Calculated properties

| compound | symmetry | theory | result |
|---|---|---|---|
| Ti6GaC | R-3 | r2SCAN meta-GGA | size of the Ga NMR quadrupolar coupling CQ 8.62 MHz; highest NQR transition frequency for Ga 4.31 MHz; Vzz(C) 0.13 ×10²¹ V/m²; electric field gradient asymmetry η at the carbon nucleus 0.00 |
| Ga1 Ni2 Ti2 | P4/mbm | r2SCAN meta-GGA | size of the Ni NMR quadrupolar coupling CQ 17.9 MHz; highest NQR transition frequency for Ni 9.16 MHz; Vzz(Ga) 6.88 ×10²¹ V/m²; electric field gradient asymmetry η at the gallium nucleus 0.00; size of the Ga NMR quadrupolar coupling CQ 28.4 MHz; highest NQR transition frequency for Ga 14.2 MHz |
| MgMnWO6 | P42nm | r2SCAN+U | size of the Mn NMR quadrupolar coupling CQ 9.77 MHz; highest NQR transition frequency for Mn 2.84 MHz; Vzz(W) -5.00 ×10²¹ V/m²; electric field gradient asymmetry η at the tungsten nucleus 0.96 |
| Th4GeAsTe2 | P2/m | r2SCAN+rVV10 | size of the As NMR quadrupolar coupling CQ 13.3 MHz; highest NQR transition frequency for As 6.79 MHz |
| Li3Sc3HfS8 | R-3m | r2SCAN meta-GGA | size of the Sc NMR quadrupolar coupling CQ 0.625 MHz; highest NQR transition frequency for Sc 0.131 MHz; Vzz(Hf) 0.32 ×10²¹ V/m²; electric field gradient asymmetry η at the hafnium nucleus 0.00; size of the Hf NMR quadrupolar coupling CQ 25.9 MHz; highest NQR transition frequency for Hf 5.55 MHz |
| Cs2Zn3O4 | Ibam | r2SCAN meta-GGA | size of the O NMR quadrupolar coupling CQ 2.09 MHz; highest NQR transition frequency for O 0.617 MHz |
| Li1 Ru2 Sc3 | P4/mmm | r2SCAN meta-GGA | size of the Ru NMR quadrupolar coupling CQ 51.0 MHz; highest NQR transition frequency for Ru 15.3 MHz |
| Co2 Cu1 F6 | P4₂/mnm | r2SCAN+U | size of the Co NMR quadrupolar coupling CQ 95.0 MHz; highest NQR transition frequency for Co 20.2 MHz |
| Br1 Cs1 Cu2 I2 | P2₁/m | r2SCAN+rVV10 | size of the Cu NMR quadrupolar coupling CQ 11.8 MHz; highest NQR transition frequency for Cu 6.73 MHz; Vzz(Br) -14.0 ×10²¹ V/m²; electric field gradient asymmetry η at the bromine nucleus 0.43; size of the Br NMR quadrupolar coupling CQ 104 MHz; highest NQR transition frequency for Br 53.7 MHz |
| Gd2BiO2 | I4/mmm | r2SCAN meta-GGA | size of the Bi NMR quadrupolar coupling CQ 820 MHz; highest NQR transition frequency for Bi 137 MHz; Vzz(O) 0.84 ×10²¹ V/m²; electric field gradient asymmetry η at the oxygen nucleus 0.03; size of the O NMR quadrupolar coupling CQ 0.522 MHz; highest NQR transition frequency for O 0.157 MHz |
| Ge3 S1 Y5 | P6₃/mcm | r2SCAN meta-GGA | size of the S NMR quadrupolar coupling CQ 1.90 MHz; highest NQR transition frequency for S 0.950 MHz |
| Al3 Ge2 Ir1 La3 | P6̄2m | r2SCAN meta-GGA | size of the Al NMR quadrupolar coupling CQ 11.1 MHz; highest NQR transition frequency for Al 3.31 MHz; Vzz(Ge) -13.9 ×10²¹ V/m²; electric field gradient asymmetry η at the germanium nucleus 0.00; size of the Ge NMR quadrupolar coupling CQ 65.8 MHz; highest NQR transition frequency for Ge 11.0 MHz |
| Mg2Cu | I4/mcm | r2SCAN meta-GGA | size of the Cu NMR quadrupolar coupling CQ 21.1 MHz; highest NQR transition frequency for Cu 10.6 MHz |
| C₁₄H₂₈N₂O₁₂Zn | P1̄ | r2SCAN+rVV10 | size of the Zn NMR quadrupolar coupling CQ 14.0 MHz; highest NQR transition frequency for Zn 4.07 MHz |
| RbK2TiBr6 | P1 | r2SCAN+U+rVV10 | size of the Ti NMR quadrupolar coupling CQ 52.7 MHz; highest NQR transition frequency for Ti 11.3 MHz |
| Co3 Cr1 Hf2 | R3̄m | r2SCAN meta-GGA | size of the Cr NMR quadrupolar coupling CQ 9.88 MHz; highest NQR transition frequency for Cr 4.94 MHz; Vzz(Co) -5.97 ×10²¹ V/m²; electric field gradient asymmetry η at the cobalt nucleus 0.07; size of the Co NMR quadrupolar coupling CQ 60.6 MHz; highest NQR transition frequency for Co 13.0 MHz |
| Ba2 Pd6 Sn1 Zn1 | C2/m | r2SCAN meta-GGA | size of the Zn NMR quadrupolar coupling CQ 28.9 MHz; highest NQR transition frequency for Zn 8.62 MHz; Vzz(Sn) -20.5 ×10²¹ V/m²; electric field gradient asymmetry η at the tin nucleus 0.04 |
| MnSc2Se4 | C2/m | r2SCAN meta-GGA | size of the Sc NMR quadrupolar coupling CQ 1.47 MHz; highest NQR transition frequency for Sc 0.291 MHz |
| Cd1 Cl1 Sb1 Se2 | C2/m | r2SCAN+rVV10 | size of the Cl NMR quadrupolar coupling CQ 15.0 MHz; highest NQR transition frequency for Cl 7.91 MHz |
| I1 Se3 Te1 W1 | P1̄ | r2SCAN+rVV10 | size of the I NMR quadrupolar coupling CQ 510 MHz; highest NQR transition frequency for I 148 MHz |
| Pt1 S1 Sb1 | Pca2₁ | r2SCAN meta-GGA | size of the S NMR quadrupolar coupling CQ 16.6 MHz; highest NQR transition frequency for S 8.51 MHz |
| Rb3Li2VF8 | P-3m1 | r2SCAN+U | size of the V NMR quadrupolar coupling CQ 10.7 MHz; highest NQR transition frequency for V 2.29 MHz |
| As2 Pd2 Sr1 | I4/mmm | r2SCAN meta-GGA | size of the As NMR quadrupolar coupling CQ 105 MHz; highest NQR transition frequency for As 52.3 MHz |
| potassium thioarsenite (K₃AsS₃) | P2₁3 | r2SCAN+rVV10 | size of the S NMR quadrupolar coupling CQ 28.7 MHz; highest NQR transition frequency for S 14.4 MHz |